First-principles data

## Cs3RuF6 (C2/m)
DFT (r2SCAN) results
site-projected magnetic moment of Ru: 0.65 μ_B

## ZrNi4Al (F-43m, No. 216)
DFT (r2SCAN) results
interband ε_2 at 3 eV: 17
interband ε_2 at 5 eV: 9.5